First-principles data

PBEsol run on CsCl-type CoFe finished: theoretical density = 8.649 g/cm³, average nearest-neighbor distance = 2.428 angstrom, unit-cell edge length a = 2.804 angstrom, shortest distance between cobalt and a neighbouring atom = 2.428 angstrom; vs observed: density = 8.2 g/cm³ (wairauite), a = 2.86 Å (wairauite)